With HSE06 hybrid DFT, we obtain for a lithium dopant on a silver site in In8Ag4Eu (C2/m) (1 in every 8 substituted) a near-Fermi-level density of states (DOS, window half-width ≈ 0.4 eV) of 0.305 states/eV per atom, a degree of spin polarisation around E_F of 0.63 %, a net spin magnetisation per cell of 14.23 μ_B and a largest local magnetic moment (spin contribution) of 7.033 μ_B.